Bi2STeI2 (space group Pm, monoclinic), two-dimensional (2D) nanosheet, 2 layers thick by r²SCAN+D3(BJ) -> mean electron effective mass 0.26 electron masses
InSbSe (space group Pm) by HISS -> mean electron effective mass 0.33 electron masses
HgZn2S3 (space group R3m) by LDA -> mean electron effective mass 0.08 electron masses
Cs3RbOBr2 (space group Immm, orthorhombic) by vdW-DF3-opt1 -> mean electron effective mass 0.38 electron masses
Cs2NaScH6 (space group Fm-3m, cubic) by rSCAN -> mean electron effective mass 0.93 electron masses
ordered MgZnSi0.5Ge0.5O4 (space group Cm, monoclinic) by r²SCAN -> mean electron effective mass 0.35 electron masses
ordered Ba2Zn0.5Hg0.5As0.5P1.5 (space group P1, triclinic) by PBEsol -> mean electron effective mass 0.15 electron masses
CuZnGaS3 (space group Cm) by HSEsol -> mean electron effective mass 0.20 electron masses
Sb2SSeI2 (space group Pm, monoclinic), two-dimensional (2D) nanosheet, 1L by TASK -> mean electron effective mass 0.47 electron masses
InTaOBr4 (space group C2, monoclinic), two-dimensional (2D) nanosheet, 1L by HSEsol+SOC -> mean electron effective mass 0.47 electron masses
TaMoReS6 (space group Cm, monoclinic) by rev-vdW-DF2 -> mean electron effective mass 0.95 electron masses
BSb (space group P42/mnm, tetragonal) by PBEsol -> mean electron effective mass 0.36 electron masses
Ba2S5O (space group C2, monoclinic) by PBEsol (remark: doubtful: two programs disagree under PBEsol) -> mean electron effective mass 0.94 electron masses
BSe (space group Fmm2, orthorhombic) by HSE06+D3 (remark: doubtful) -> mean electron effective mass 0.36 electron masses
Pb2Ti3O8 (space group C2/m, monoclinic) by PBEsol -> mean electron effective mass 1.28 electron masses
AgC4N3 (space group Ima2, orthorhombic), two-dimensional (2D) nanosheet, 1L by HLE16 (remark: doubtful) -> mean electron effective mass 3.39 electron masses